First-principles data

## fourth transition state in the aqueous cleavage of the Si-N bond of SiF3-N(CH3)2 (a cluster model of SiCN) by F⁻, 3 further explicit waters, etchant at 1 mol/L, associative path; at this point: Si-N breaks
B3LYP-D4/C-PCM results
Si-N distance (bond to the leaving group): 3.326 Å
magnitude of the imaginary frequency: 52 cm-1

## first intermediate in the aqueous cleavage of the Si-N bond of Si(OPO(OH)2)(OH)2-NHSiH3 (a cluster model of nitride in phosphoric acid) by HF with H3PO4, 3 further explicit waters, etchant at 1 mol/L, its parts already together, associative path; at this point: adduct
B3LYP-D4/C-PCM results
Si-N distance (bond to the leaving group): 1.975 Å

## gas-phase formation of SiBr3NHC(CH3)3 and HBr from SiBr4 and (CH3)3CNH2 by protonolysis
ωB97X-D3(BJ) results
Si-N distance (new bond in the first product): 1.68 Å
Si-N Mayer bond order (new bond in the first product): 1.34
Hirshfeld charge on the Si in the first product: 0.32 e
H-Br distance (new bond in the second product): 1.42 Å
H-Br Mayer bond order (new bond in the second product): 0.99

## the transition state of the gas-phase protolysis SiH(N(CH3)2)3 + HCOOH → SiH(N(CH3)2)2(OCHO) + HN(CH3)2, singlet path
ωB97X-D3(BJ) results
Si-N distance (breaking bond): 1.83 Å
Si-N Mayer bond order (breaking bond): 0.83
H-O distance (breaking bond): 1.37 Å
H-O Mayer bond order (breaking bond): 0.45
Si-O distance (forming bond): 2.82 Å
Si-O Mayer bond order (forming bond): 0.13